{"formula": "InGaZnO4 in the amorphous phase", "case": "Zn atom (with a share of the trapped electrons; neighbours O at 1.94, 2.14 and 2.19 Å; nearest metal In at 2.58 Å; 3.68 Å from the defect) at interstitial H (charge -1; as a hydroxyl; nearest metals Ga at 2.5 Å, Ga at 2.5 Å, Zn at 2.6 Å, Zn at 3.0 Å and In at 3.3 Å)", "xc": "r2SCAN", "remark": "a learned potential made the glass; it may ionize in a larger cell; metals trap two of the electrons, and in HSE06 such forms are almost never as stable as charge +1; includes a lasting rearrangement of the glass", "number of s electrons gained within the atom's sphere on introducing the defect": 0.12}